Fe2TiV3(PO4)6 (P1); r2SCAN+U; elastic tensor component C$_{24}$ -11.9 GPa; elastic tensor component C$_{25}$ 0.7 GPa; elastic tensor component C$_{26}$ -28.9 GPa; elastic tensor component C$_{34}$ -9.5 GPa; elastic tensor component C$_{35}$ -16.3 GPa; elastic tensor component C$_{36}$ -5.7 GPa
SrAlSiN3 (P21); r²SCAN; elastic tensor component C$_{46}$ 16.9 GPa
BaAg$_{4}$Al$_{4}$ (P4$_{2}$/nmc, no. 137); r²SCAN; elastic tensor component C$_{11}$ 80.4 GPa; elastic tensor component C$_{12}$ 66.2 GPa; elastic tensor component C$_{13}$ 53.3 GPa; elastic tensor component C$_{33}$ 142 GPa; elastic tensor component C$_{44}$ 15.2 GPa; elastic tensor component C$_{66}$ 34.1 GPa
SrMg$_{5}$Al$_{2}$ (Immm, no. 71); r²SCAN; elastic tensor component C$_{44}$ 10.6 GPa; elastic tensor component C$_{55}$ 34.7 GPa; elastic tensor component C$_{66}$ 36.0 GPa
TiIrSi (Pnma, no. 62); r²SCAN; elastic tensor component C$_{44}$ 117 GPa; elastic tensor component C$_{55}$ 125 GPa; elastic tensor component C$_{66}$ 115 GPa
Y2Rh3Ge5 (Ibam); r²SCAN; elastic tensor component C$_{44}$ 71.4 GPa; elastic tensor component C$_{55}$ 22.2 GPa; elastic tensor component C$_{66}$ 64.1 GPa
Sr$_{3}$Al$_{2}$SnSi (Imm2, no. 44); r²SCAN; elastic tensor component C$_{44}$ 24.5 GPa; elastic tensor component C$_{55}$ 29.3 GPa; elastic tensor component C$_{66}$ 33.7 GPa
Fe$_{5}$Co$_{3}$ (Cmmm, no. 65); r²SCAN; elastic tensor component C$_{44}$ 88.2 GPa; elastic tensor component C$_{55}$ 151 GPa; elastic tensor component C$_{66}$ 152 GPa
Ti$_{2}$ON$_{2}$ (P1, no. 1); r²SCAN; elastic tensor component C$_{24}$ 0.0 GPa; elastic tensor component C$_{25}$ -0.7 GPa; elastic tensor component C$_{26}$ -2.3 GPa; elastic tensor component C$_{34}$ -3.5 GPa; elastic tensor component C$_{35}$ 0.3 GPa; elastic tensor component C$_{36}$ 0.7 GPa
NiCo3As3S5 (R3); r²SCAN; elastic tensor component C$_{11}$ 216 GPa; elastic tensor component C$_{12}$ 66.7 GPa; elastic tensor component C$_{13}$ 79.8 GPa; elastic tensor component C$_{33}$ 234 GPa; elastic tensor component C$_{44}$ 99.0 GPa; elastic tensor component C$_{14}$ 3.0 GPa
Pt5TlAs (P4/mmm); r²SCAN; elastic tensor component C$_{11}$ 256 GPa; elastic tensor component C$_{12}$ 196 GPa; elastic tensor component C$_{13}$ 158 GPa; elastic tensor component C$_{33}$ 275 GPa; elastic tensor component C$_{44}$ 49.9 GPa; elastic tensor component C$_{66}$ 92.3 GPa
AuZn$_{4}$ (I4/m, no. 87); r²SCAN; elastic tensor component C$_{16}$ 11.2 GPa
Fe2CrTi3(PO4)6 (P1); r2SCAN+U; elastic tensor component C$_{45}$ -4.3 GPa; elastic tensor component C$_{46}$ -2.4 GPa; elastic tensor component C$_{56}$ -2.8 GPa
YTiPt$_{6}$ (P4/mmm, no. 123); r²SCAN; elastic tensor component C$_{11}$ 304 GPa; elastic tensor component C$_{12}$ 174 GPa; elastic tensor component C$_{13}$ 171 GPa; elastic tensor component C$_{33}$ 305 GPa; elastic tensor component C$_{44}$ 111 GPa; elastic tensor component C$_{66}$ 118 GPa
VCrC (P2$_{1}$/c, no. 14); r²SCAN; elastic tensor component C$_{46}$ 5.4 GPa
Mn$_{2}$Zn$_{5}$ (C2/c, no. 15); r²SCAN; elastic tensor component C$_{46}$ -3.1 GPa
Y$_{6}$AgS$_{5}$ (C2/m, no. 12); r²SCAN; elastic tensor component C$_{11}$ 148 GPa; elastic tensor component C$_{12}$ 48.6 GPa; elastic tensor component C$_{13}$ 66.7 GPa; elastic tensor component C$_{22}$ 149 GPa; elastic tensor component C$_{23}$ 67.0 GPa; elastic tensor component C$_{33}$ 131 GPa
Ag$_{2}$WSe$_{4}$ (I-42m, no. 121); r2SCAN+rVV10; elastic tensor component C$_{11}$ 69.3 GPa; elastic tensor component C$_{12}$ 12.6 GPa; elastic tensor component C$_{13}$ 14.1 GPa; elastic tensor component C$_{33}$ 24.3 GPa; elastic tensor component C$_{44}$ 13.3 GPa; elastic tensor component C$_{66}$ 10.3 GPa
LaRhZnSi$_{2}$ (I-4m2, no. 119); r²SCAN; elastic tensor component C$_{11}$ 194 GPa; elastic tensor component C$_{12}$ 76.8 GPa; elastic tensor component C$_{13}$ 92.9 GPa; elastic tensor component C$_{33}$ 184 GPa; elastic tensor component C$_{44}$ 78.3 GPa; elastic tensor component C$_{66}$ 57.9 GPa
Ca$_{4}$Zn$_{3}$FeSi$_{8}$O$_{24}$ (P1, no. 1); r2SCAN+U; elastic tensor component C$_{45}$ 0.9 GPa; elastic tensor component C$_{46}$ 0.8 GPa; elastic tensor component C$_{56}$ 5.1 GPa
Mn$_{3}$Ni$_{2}$RhAs$_{3}$ (Amm2, no. 38); r²SCAN; elastic tensor component C$_{11}$ 189 GPa; elastic tensor component C$_{12}$ 92.6 GPa; elastic tensor component C$_{13}$ 89.4 GPa; elastic tensor component C$_{22}$ 187 GPa; elastic tensor component C$_{23}$ 106 GPa; elastic tensor component C$_{33}$ 223 GPa
CsSmP$_{4}$O$_{12}$ (P2$_{1}$/c, no. 14); r²SCAN; elastic tensor component C$_{46}$ -14.8 GPa
Ca2GaGeN (P21/m); r²SCAN; elastic tensor component C$_{44}$ 34.7 GPa; elastic tensor component C$_{55}$ 38.9 GPa; elastic tensor component C$_{66}$ 47.4 GPa; elastic tensor component C$_{15}$ 8.1 GPa; elastic tensor component C$_{25}$ 4.9 GPa; elastic tensor component C$_{35}$ 12.4 GPa
BaNd2S4 (Pnma); r2SCAN+rVV10; elastic tensor component C$_{44}$ 41.9 GPa; elastic tensor component C$_{55}$ 24.8 GPa; elastic tensor component C$_{66}$ 35.8 GPa